First-principles data

Hf4Co2Cd2In3 in P2/m by DFT (r2SCAN) -> net magnetization 0.0 μB per atom